We ran DFT-HSE06 on the (11-20) surface of In5N2As2Sb (R3m, no. 160) (4.0 Å thin film) and found that its electron affinity is 3.54 eV.